Calculated properties

Compound, Space group, Functional, Remark, Enthalpy of mixing ΔH_mix from the C2/m end members CaPb2Br6 and CaPb2Cl6 [meV atom⁻¹]
CaPb2BrCl5, Cm, DFT-r2SCAN, doubtful: it includes the strain energy of another functional's geometry, 2.586